First-principles data

Al(N(CH3)2)(iPr-amd) adsorbed on Al/Cu-terminated η2-CuAl(001) (axes b < c < a) (iPr-amd: N,N'-diisopropylacetamidinate) was studied in rev-vdW-DF2, where its longest C-N bond length within the adsorbate equals 1.48 Å.